First-principles data

Formula	System	Functional	Remark	Average mass-only phonon-defect scattering rate at 2 THz [ns⁻¹]	Average mass-only phonon-defect scattering rate at 3 THz [ns⁻¹]	Average mass-only phonon-defect scattering rate at 4 THz [ns⁻¹]	Average mass-only phonon-defect scattering rate at 6 THz [ns⁻¹]	Average mass-only phonon-defect scattering rate at 8 THz [ns⁻¹]	Average mass-only phonon-defect scattering rate at 12 THz [ns⁻¹]
beta-silicon carbide	point defect Fe_Si, q = -1, S = 5/2, without phonon–carrier scattering, n_def = 1×10²⁰ cm⁻³	r2SCAN + T-matrix and Boltzmann transport	this method missed its lab check on dopants that give free carriers; leaves out scattering by the defect's spin or reorientation	0.070	0.42	1.7	21	100	41